Calculations on the FeCoB (103) surface [Fmmm] with DFT (r2SCAN) yield a work function Φ of 4.73 eV.

Calculations on the (110) surface of Tb5AgTl4 [P4/mmm] with DFT (r2SCAN) yield a work function Φ of 3.51 eV.

Calculations on the BaGaGe (10-14) surface [P63/mmc] with DFT (r2SCAN) yield a work function Φ of 3.11 eV.

With r²SCAN+rVV10, we obtain for the (10-11) surface of Tb [R-3m] a work function Φ of 3.40 eV. Measurements on Tb (P63/mmc) find a work function of 3 eV (photoemission).

Calculations on the Y2Ni2Al (001) surface [Immm] (ISPIN = 1) with DFT (r2SCAN) yield a work function Φ of 2.38 eV.

With DFT (r2SCAN), we obtain for the (100) surface of Sc2O [I41/amd] a work function Φ of 2.65 eV.

With DFT (r2SCAN), we obtain for the (211) surface of Mo5Ge3 [I4/mcm] a work function Φ of 4.55 eV.

With r²SCAN+rVV10, we obtain for the (10-14) surface of SrGaSn [P63/mmc] a work function Φ of 3.75 eV.

With DFT (r2SCAN), we obtain for the YRhGe2 (103) surface [Immm] a work function Φ of 4.02 eV.

Calculations on the D019 YAl3 (10-11) surface with DFT (r2SCAN) yield a work function Φ of 4.04 eV.

With DFT (PBEsol), we obtain for the MnP-type WP (011) surface a work function Φ of 5.01 eV.

With DFT (r2SCAN), we obtain for the ordered Ta1.5Nb1.5Sn (0001) surface [R32] a work function Φ of 3.99 eV.

Calculations on the Y5Ga2O2 (011) surface [Imma] with DFT (r2SCAN) yield a work function Φ of 3.11 eV.

Calculations on the 1T-RhTe2 (0001) surface with r²SCAN+rVV10 yield a work function Φ of 5.22 eV.

Calculations on the NaTl (111) surface [Fd-3m] with DFT (r2SCAN) yield a work function Φ of 2.50 eV.

Calculations on the (10-10) surface of MgHgIn [P-62m] with DFT (r2SCAN) yield a work function Φ of 4.03 eV.

Calculations on the Pr2Pd3Ge5 (121) surface [Ibam] with DFT (r2SCAN) yield a work function Φ of 3.25 eV.

With DFT (r2SCAN), we obtain for the VFe3Al2 (11-20) surface [P-3m1] a work function Φ of 4.68 eV.

With DFT (r2SCAN), we obtain for the Th4CN3 (100) surface [I4/mmm] a work function Φ of 1.96 eV.

Calculations on the ordered Mg0.75Cd0.25Rh (11-26) surface [R-3m] with DFT (r2SCAN) yield a work function Φ of 4.02 eV.

With r²SCAN+rVV10, we obtain for the (110) surface of Ba2Rh2Sn [C2/c] a work function Φ of 2.16 eV.

Calculations on the ScIn2 (151) surface [Cmmm] with DFT (r2SCAN) yield a work function Φ of 3.94 eV.

Calculations on the Hf2Si (211) surface [I4/mcm] with DFT (r2SCAN) yield a work function Φ of 4.16 eV.

With DFT (r2SCAN), we obtain for the TaZn2 (11-22) surface [P63/mmc] a work function Φ of 4.35 eV.